formula	case	method	remark	result
clean m-HfO2(001)	surface Hf atom (bonded to 5 O, and to O of the adsorbate; 0.9 Å below the adsorbate-free surface's top heavy atom) beside reacted acetic acid (split into C2H3O (on Hf and O) and OH (on Hf)), coverage 0.95 × 10¹⁴ cm⁻²	HSE06 ΔSCF on r2SCAN+rVV10 geometries	its lab check passed, but had no case like this; the surface is metastable, as it has a lower form; its calibration, in a metal, may not carry over; other products may be lower; less sure for a transition metal in a compound	core-level Hf 4f7/2 binding energy (from the vacuum level of the adsorbate-free surface, calibrated to one measured line) 21.99 eV
bare α-Al2O3 (0001) substrate	Hf atom (bonded to 4 Cl, and to 3 O of the surface) of intact adsorbed HfCl4, coverage 0.73 × 10¹⁴ cm⁻²	HSE06 ΔSCF on r2SCAN+rVV10 geometries	its lab check passed, but had no case like this; its calibration, in a metal, may not carry over; at best metastable, as a reacted form is lower; less sure for a transition metal in a compound	core-level Hf 4f7/2 binding energy (from the vacuum level of the adsorbate-free surface, calibrated to one measured line) 22.85 eV
(101)-oriented α-cristobalite SiO2 with a single-silanol surface concentration of 4.9 × 10¹⁴ cm⁻²	Hf atom (in C12H29HfO4; bonded to 4 O, and to 2 O of the surface) of reacted Hf(OiPr)4 (turned into C12H29HfO4 (with H from the slab, on O)), coverage 0.61 × 10¹⁴ cm⁻²	HSE06 ΔSCF on r2SCAN+rVV10 geometries	its lab check passed, but had no case like this; its calibration, in a metal, may not carry over; other products may be lower; less sure for a transition metal in a compound	core-level Hf 4f7/2 binding energy (from the vacuum level of the adsorbate-free surface, calibrated to one measured line) 21.47 eV
AlN(10-10) with 1 ML of NH2 on Al and 1 ML of H on N (1 ML = one per top-layer atom of that element)	Hf atom (in C9H24HfN3; bonded to 3 N, and to 2 N of the surface) of the adsorbed product of the step N-H* + Hf(NEtMe)4 → N-Hf(NEtMe)3* + HNEtMe, coverage 1.08 × 10¹⁴ cm⁻²	PBEsol ΔSCF on r2SCAN+rVV10 geometries	its lab check passed, but had no case like this; its calibration, in a metal, may not carry over; the product may have lower forms; less sure for a transition metal in a compound	core-level Hf 4f7/2 binding energy (from the vacuum level of the adsorbate-free surface, calibrated to one measured line) 18.72 eV
(0001) face of beta-Si3N4 bearing 6.0 NH2 and 6.0 NH species per square nanometre	Hf atom (in C9H24HfN3; bonded to 3 N, and to 2 N of the surface) of the adsorbed product of the step N-H* + Hf(NEtMe)4 → N-Hf(NEtMe)3* + HNEtMe, coverage 0.67 × 10¹⁴ cm⁻²	HSE06 ΔSCF on r2SCAN+rVV10 geometries	its lab check passed, but had no case like this; its calibration, in a metal, may not carry over; the product may have lower forms; less sure for a transition metal in a compound	core-level Hf 4f7/2 binding energy (from the vacuum level of the adsorbate-free surface, calibrated to one measured line) 19.24 eV
uncovered (111) face of iridium	Hf atom (bonded to 4 Cl, and to 2 Ir of the surface) of intact adsorbed HfCl4, coverage 0.98 × 10¹⁴ cm⁻²	PBEsol ΔSCF on r2SCAN+rVV10 geometries	its lab check passed, but had no case like this; its calibration, in a metal, may not carry over; less sure for a transition metal in a compound	core-level Hf 4f7/2 binding energy (from the Fermi level, calibrated to one measured line) 15.45 eV
Ru(0001), with a quarter layer of O in hcp hollows (2×2)	Hf atom (bonded to 4 Br, and to O and 2 Ru of the surface) of intact adsorbed HfBr4, coverage 0.99 per nm²	PBEsol ΔSCF on r2SCAN+rVV10 geometries	its lab check passed, but had no case like this; partly dissociated, with a bond stretched by over 18%; its calibration, in a metal, may not carry over; a bond of the surface opens; less sure for a transition metal in a compound	core-level Hf 4f7/2 binding energy (from the Fermi level, calibrated to one measured line) 15.52 eV
bare Cu2O(111)	Hf atom (in Cl3Hf; bonded to 3 Cl, and to 2 O of the surface) of the adsorbed product of the step HfCl4 → HfCl3* + Cl*, coverage 0.81 per nm²	r2SCAN ΔSCF on r2SCAN+rVV10 geometries	its lab check passed, but had no case like this; another termination may be more stable; the surface is metastable, as it has a lower form; its calibration, in a metal, may not carry over; the product may have lower forms; less sure, as electrons probably drifted into a level that the hole pulls down; less sure for a transition metal in a compound	core-level Hf 4f7/2 binding energy (from the vacuum level of the adsorbate-free surface, calibrated to one measured line) 21.47 eV
(2×1)-reconstructed Si(100) surface with one Si–OH and one Si–H per dimer, all Si–OH on the same side of the row	Hf atom (in C6H16HfN2; bonded to 2 N, and to 2 O of the surface) of the adsorbed product of the step O-H* + O-Hf(NEtMe)3* → (O)2Hf(NEtMe)2* + HNEtMe (earlier: Hf(NEtMe)4 binds at O-H and loses NEtMe as HNEtMe), coverage 0.85 × 10¹⁴ cm⁻²	PBEsol ΔSCF on r2SCAN+rVV10 geometries	its lab check passed, but had no case like this; its calibration, in a metal, may not carry over; the product may have lower forms; less sure, as electrons probably drifted into a level that the hole pulls down; less sure for a transition metal in a compound	core-level Hf 4f7/2 binding energy (from the vacuum level of the adsorbate-free surface, calibrated to one measured line) 19.94 eV
bare wurtzite ZnO(10-10)	Hf atom (in C4H12HfN2; bonded to 2 N, and to 3 O of the surface) of the adsorbed product of the step Hf(NMe2)3* → Hf(NMe2)2* + NMe2* (earlier: Hf(NMe2)4 dissociates at its bond to NMe2), coverage 0.75 per nm²	r2SCAN ΔSCF on r2SCAN+rVV10 geometries	its lab check passed, but had no case like this; its calibration, in a metal, may not carry over; the product may have lower forms; less sure for a transition metal in a compound	core-level Hf 4f7/2 binding energy (from the vacuum level of the adsorbate-free surface, calibrated to one measured line) 21.56 eV
uncovered (111) face of copper	Hf atom (bonded to 4 Br, and to 3 Cu of the surface) of intact adsorbed HfBr4, coverage 1.14 × 10¹⁴ cm⁻²	PBEsol ΔSCF on r2SCAN+rVV10 geometries	its lab check passed, but had no case like this; its calibration, in a metal, may not carry over; less sure for a transition metal in a compound	core-level Hf 4f7/2 binding energy (from the Fermi level, calibrated to one measured line) 15.72 eV